Computed values

At the HISS level, a neutral Se_Te center (site 1 of 3) in a sheet of InGa5Te3Se3 (36 atoms/cell) shows a calculated widest gap in the density of states around EF of 2.711 eV and a calculated gap between the highest occupied and lowest unoccupied levels of 2.711 eV.
According to r2SCAN meta-GGA, hexagonal AuZn5 intermetallic in P-62m has a mean atomic volume of 14.5 Å^3/atom.
According to MS0, a (100) slab of tetragonal thorium gold silicide (ThAu2Si2) in I4/mmm (4.3 Å thick film) has a N(E) within ~0.2 eV of EF of 0.448 states/eV per atom.
At the r2SCAN+rVV10 level, a neutral V_Pt center (site 3 of 5) in tetragonal TaFePt14 intermetallic in P4/mmm (32 atoms/cell) shows a N(E) within ~0.4 eV of EF of 0.990 states/eV per atom, a spin polarization ratio near the Fermi energy of -4.69 % and a maximum site-projected spin moment of 3.583 μ_B.
At the DFT (PBEsol) level, an Ir_Pd center in orthorhombic magnesium palladium nickel oxide (MgPdNiO4) in Imma (substituted fraction x = 1/4) shows a ΔE_sub of -0.66 eV.
At the PBEsol+DMFT level, a (001) surface slab of PtCu4 intermetallic (around 7 angstroms thick, outermost copper swapped out for iron) shows a largest paramagnetic-state d-shell local moment at long times of 2.767 μ_B and a largest equal-time local magnetic moment of any d shell of 2.886 μ_B.
At the DFT (PBEsol) level, the trigonal In3GaPAs3 (11-20) surface in P3m1 (10.5 Å thick film) shows a CBM depth below vacuum of 4.10 eV.
According to r2SCAN+D3(BJ), monoclinic Hf4SSe6Te in Cm has a mean atomic volume of 25.8 Å^3/atom.
According to HSE06 hybrid DFT, a (100) surface slab of iron rhodium germanide (FeRh2Ge) (thickness t ≈ 8 Å (ordered-cell indices)) has a magnetic moment of 1.10 μB per atom.
At the r2SCAN meta-GGA level, a neutral V_Nb center (next to 2 Ge and 8 Si) in orthorhombic Nb2W2Ge3Si5 in Pmm2 (24 atoms/cell) shows a N(E) within ~0.4 eV of EF of 0.283 states/eV per atom.
According to PBEsol+DMFT, a neutral Pd vacancy (site 1 of 4) in MoPd9Ag2 in P4/mmm (24-atom cell) has a largest paramagnetic-state d-shell local moment at long times of 0.451 μ_B and a largest equal-time local magnetic moment of any d shell of 1.923 μ_B.
At the HSE06 hybrid DFT level, tetragonal cesium gold carbide (CsAuC2) in P4/mmm shows a calculated smallest valence-to-conduction band gap at the same k-point of 2.892 eV.